DFT results

formula & symmetry & case & theory & remark & base-10 logarithm of the solid solubility of nitrogen at 100 °C in atoms per matrix atom & base-10 logarithm of the solid solubility of nitrogen at 400 °C in atoms per matrix atom & base-10 logarithm of the solid solubility of nitrogen at 800 °C in atoms per matrix atom \\
\hline
cubic cobalt metal & Fm-3m & one nitrogen atom captured by a single vacancy, ferromagnetic state, vacancies in thermal equilibrium, NH3 and H2 partial pressures both 1 bar, provided no compound forms & RPBE & not checked against measurements & -31.8 & -16.7 & -9.5 \\